{"compound": "CsRbK4O2Cl2", "space_group": "P4/m", "method": "SCAN0", "remark": "doubtful: the cell and its end members may not have kept one structure", "enthalpy of mixing ΔH_mix from the P4/mbm end members RbK₂OCl and CsK₂OCl [meV per atom]": 3.384}